{"compound": "HgSnF6", "space_group": "R-3", "system": "(01-12) surface", "method": "r2SCAN+rVV10", "electron affinity (semilocal DFT) [eV]": 6.72, "semilocal IP [eV]": 9.85}
{"compound": "Al2GaAs3", "space_group": "Cc", "system": "(010) surface plane", "method": "r2SCAN+rVV10", "electron affinity (semilocal DFT) [eV]": 3.75, "semilocal IP [eV]": 5.47}
{"compound": "Sm3SbO3", "space_group": "C2/m", "system": "(100) surface plane", "method": "r2SCAN+rVV10", "remark": "4f levels left out", "electron affinity (semilocal DFT) [eV]": 2.08, "semilocal IP [eV]": 2.86}
{"compound": "AlGa7O12", "space_group": "P-1", "system": "(110) surface plane", "method": "r2SCAN+rVV10", "electron affinity (semilocal DFT) [eV]": 3.95, "semilocal IP [eV]": 7.20}
{"compound": "tetragonal spinel LiZnNbO4", "space_group": "P4322", "system": "(100) surface", "method": "r2SCAN+rVV10", "electron affinity (semilocal DFT) [eV]": 3.05, "semilocal IP [eV]": 6.47}
{"compound": "ScHCl2", "space_group": "P63/mmc", "system": "(0001) surface plane", "method": "r2SCAN+rVV10", "electron affinity (semilocal DFT) [eV]": 3.66, "semilocal IP [eV]": 7.02}
{"compound": "Zn4MgTe5", "space_group": "P3m1", "system": "(10-10) surface plane", "method": "r²SCAN", "electron affinity (semilocal DFT) [eV]": 3.74, "semilocal IP [eV]": 5.48}
{"compound": "CuInTeS", "space_group": "I212121", "system": "(101) surface", "method": "r2SCAN+rVV10", "remark": "from the mean of two faces 0.4 eV apart; about 0.3 eV less on a face of like energy", "electron affinity (semilocal DFT) [eV]": 4.69, "semilocal IP [eV]": 5.10}
{"compound": "SnPb3Te4", "space_group": "P4/mmm", "system": "(110) surface plane", "method": "r2SCAN+rVV10", "electron affinity (semilocal DFT) [eV]": 3.61, "semilocal IP [eV]": 3.99}
{"compound": "BiAuK2", "space_group": "Cmcm", "system": "(100) surface plane", "method": "r2SCAN+rVV10", "electron affinity (semilocal DFT) [eV]": 0.82, "semilocal IP [eV]": 2.02}
{"compound": "Cu2CdSiSe3S", "space_group": "Cm", "system": "(001) surface", "method": "r2SCAN+rVV10", "electron affinity (semilocal DFT) [eV]": 3.86, "semilocal IP [eV]": 4.92}
{"compound": "wurtzite AlN", "space_group": "P63mc", "system": "(10-10) surface", "method": "r²SCAN", "electron affinity (semilocal DFT) [eV]": 1.28, "semilocal IP [eV]": 6.17, "experiment": "AlN (P63mc): ionisation energy = 9.5 eV (air-exposed epitaxial film, unchanged after sputter and anneal, synchrotron ARUPS); AlN (wurtzite, P63mc): electron affinity = 1.9 eV (298 K)"}